BaMg3Se4 (P6_3/mmc)
functional: DFT (PBEsol)
volume: 23.3 Å³ per atom